DFT results

Crystal, Method, Remark, "Log10 of the backward rate constant in s⁻¹ (300 °C, per site at unit coverages)", Log10 of the reaction probability per collision from the gas (300 °C)
Al(N(CH3)2)2(C5H5)_ads → Al(N(CH3)2)(C5H5)_ads + N(CH3)2_ads on the Al-terminated Ni2Al3 (10-11) surface, harmonic transition-state theory on rev-vdW-DF2, this method missed its lab check on barriers, 2.7, 0.0